First-principles data

Compound  Case  Theory  Remark  Quadrupole coupling C_Q of ¹¹⁵In [MHz]  Field-gradient asymmetry η
reduced-density amorphous InGaZnO4 (ρ = 4.75 g cm⁻³)  In atom (with a share of the trapped electrons; neighbours O at 2.12, 2.17, 2.20 and 2.57 Å; nearest metal Ga at 2.95 Å; 1.68 Å from the defect) at an O vacancy (charge 0; the missing O was bonded to 1 In, 1 Ga and 1 Zn; nearest metals In at 1.7 Å, Ga at 1.7 Å, Zn at 2.4 Å, Ga at 3.0 Å and Zn at 3.7 Å)  HSE06 on r²SCAN geometries  such values missed their lab check, which had only other elements; a learned potential made the glass  -267  0.32